[r2SCAN+U] lanthanum cobaltite (LaCoO3) [Pbam, no. 55]: density = 6.91 g/cm³ [measured: LaCoO3 (R-3c): density = 7280 kg/m³ (298 K, theoretical density from lattice constants)]